DFT results

According to DFT-LDA, Pt3S4O2 (R3) (remark: doubtful: it includes the strain energy of another functional's geometry) has an energy of mixing from PtO2 and PtS2 in the P-3m1 structure of 55.91 meV/atom.